First-principles data

| formula | symmetry | case | theory | remark | result | experimental value |
|---|---|---|---|---|---|---|
| tetragonal C2 Hf3 N1 | No. 139 | - | r²SCAN | doubtful: two programs disagree under PBEsol | formation energy -1.4 eV/atom | - |
| BaZnAl3 | I-4m2 | - | HSE | - | volume 23 Å³/atom | - |
| tetragonal In2 N4 Sc1 Y1 | No. 123 | +1.2% (001) biaxial strain | r²SCAN | - | lattice constant a 4.740 Å; lattice constant c 4.669 Å; density 6.641 g/cm³; mean distance to the nearest neighbour 2.334 Å; shortest distance from Y to its first shell of neighbours 2.334 Å; longest distance from Y to its first shell of neighbours 2.370 Å | - |
| rhombohedral Ca1 In2 P2 | No. 166 | - | GGA-PBEsol | without LO-TO splitting | highest zone-center phonon frequency 278 cm-1 | - |
| SnSi9 | I-4 | - | GGA-PBEsol | doubtful | mean electronic relative permittivity 14.37; long-wavelength refractive index (mean over directions) 3.790 | - |
| hexagonal Ni2 Si3 | No. 194 | lattice fixed to that of Pt₂Si₃ | PET-OMat-S (machine-learned potential) | without LO-TO splitting | highest zone-center phonon frequency 256 cm-1 | - |
| cubic Cs2 O6 Te1 Ti1 | No. 225 | - | HSE | - | theoretical band gap 2.0 eV | - |
| monoclinic Al3 S2 Se2 | No. 12 | - | PET-OMat-S (machine-learned potential) | - | volume 19 Å³/atom | - |
| tetragonal Cu1 O1 | No. 131 | - | GGA-PBEsol | - | resistivity times mean free path, ρλ (in the basal plane) 15.62 10⁻¹⁶ Ω m²; resistivity times mean free path, ρλ (along c) 7.898 10⁻¹⁶ Ω m² | - |
| monoclinic ordered ZrTe₀.₇₅S₀.₂₅ | No. 6 | - | r²SCAN | doubtful: the cell and its end members may not have kept one structure | energy of mixing from ZrTe and ZrS in the Pnma structure 70.75 meV/atom | - |
| hexagonal Ag1 As2 Ba2 Li1 | No. 187 | - | GGA-PBEsol | - | bulk modulus 46 GPa | - |
| tetragonal Ag1 Al5 Ta1 Ti1 | No. 123 | - | r²SCAN | - | formation energy -0.2 eV/atom | - |
| monoclinic Cd5 S4 Se2 Zn1 | No. 8 | - | HSE | - | theoretical band gap 1.9 eV | - |
| RuPt3 | Pm-3m | - | r²SCAN | - | bulk modulus 289 GPa | - |
| thortveitite-type Sc₂Si₂O₇ | - | - | GGA-PBEsol | - | mean electronic relative permittivity 3.597; long-wavelength refractive index (mean over directions) 1.897 | refractive index = 1.793 (thortveitite, single crystal, at 589 nm, middle principal value) |
| orthorhombic Al1 B2 N3 | No. 44 | 20 GPa | LDA | - | volume 7 Å³/atom | - |